Task: estimate the DFT-r2SCAN result for the (100) surface of Ti5Zn2Al (I4/mmm) (9.9 Å film).
Answer: WF 3.9 eV

Task: estimate the DFT-HSE06 result for the (100) La4Sn2O surface (I4/mmm) (t_film = 9.6 Å).
Answer: WF 2.8 eV

Q: What does DFT-PBEsol give for the (100) CaRh2GaSi surface (I4mm) (t_film = 4.1 Å)?
A: The WF is 4.2 eV.

Q: What does DFT (LDA) give for the (100) surface of PdAu6In2 (C2/m) (8.9 Å film)?
A: The WF is 4.8 eV.

Q: What does DFT-r2SCAN give for a (101) film of Sc2O (about 12 Å thick)?
A: The WF is 3.1 eV.

Q: What does DFT-PBEsol give for the (110) MoCo8 surface (I4/mmm) (t_film = 15.8 Å)?
A: The WF is 4.8 eV.

Task: estimate the DFT-PBEsol result for a (100)-cut slab of Sr2Pd2Ga (roughly 10 angstroms thick, using the ordered phase's crystallographic axes, outermost strontium atoms replaced by europium).
Answer: WF 3.0 eV

Q: What does DFT-r2SCAN give for the (100) AgAl8 surface (I4/mmm) (t_film = 12.8 Å)?
A: The WF is 4.2 eV.

Q: What does r2SCAN+SOC give for the (110) Hf2PdCu surface (P4/mmm) (t_film = 9.2 Å)?
A: The WF is 4.1 eV.

Task: estimate the DFT-HSE06 result for a (110)-cut slab of Pd2InAl (around 9 Å in thickness).
Answer: WF 4.6 eV

Q: What does DFT-r2SCAN give for a (001) film of Ir6NiGa5 (about 13 Å thick ({110} on the underlying cubic axes), with Al for the outermost Ga) (remark: doubtful)?
A: The WF is 5.1 eV.

Task: estimate the DFT-HSE06 result for the (101) Cu2PSe4 surface (I-42m) (t_film = 4.8 Å).
Answer: WF 5.9 eV

Q: What does DFT-r2SCAN give for the (110) Nb2CrRu surface (P4/mmm) (t_film = 4.4 Å)?
A: The WF is 4.4 eV.

Q: What does DFT-HSE06 give for the (010) Fe3CoNi6 surface (P21/m) (t_film = 6.0 Å)?
A: The WF is 4.6 eV.

Q: What does DFT-r2SCAN give for the (100) Mn4GaAl5 surface (C2/m) (t_film = 17.7 Å)?
A: The WF is 4.6 eV.

Q: What does HSEsol give for the (010) Pd13Sn2 surface (P-1) (t_film = 11.9 Å)?
A: The WF is 4.9 eV.

Q: What does mBEEF give for the (110) MgYPt2 surface (Fm-3m) (t_film = 7.0 Å) (remark: doubtful)?
A: The WF is 3.8 eV.

Q: What does DFT-r2SCAN give for the (010) Sr6GeN2 surface (C2/m) (t_film = 5.3 Å)?
A: The WF is 2.5 eV.

Task: estimate the DFT-PBEsol result for the (100) YRuSi surface (P4/nmm) (t_film = 6.2 Å).
Answer: WF 3.8 eV

Task: estimate the r2SCAN+SOC result for the (001) TaW6 surface (I4/mmm) (t_film = 11.1 Å).
Answer: WF 4.1 eV

Q: What does DFT-r2SCAN give for a (100)-cut slab of FeSb2O6 (~9 Å thick, outermost O replaced by S)?
A: The WF is 5.5 eV.

Q: What does vdW-DF-C09 give for the (110) MnAlSi surface (I4mm) (t_film = 8.5 Å)?
A: The WF is 4.4 eV.

Task: estimate the DFT-HSE06 result for a (001)-cut slab of PtPd8Sn2 (roughly 12 angstroms thick, using the ordered phase's crystallographic axes, outermost palladium atoms replaced by nickel) (remark: doubtful).
Answer: WF 4.2 eV

Q: What does DFT (LDA) give for a (110)-cut slab of PtAl (~9 Å thick, outermost Al replaced by In)?
A: The WF is 4.3 eV.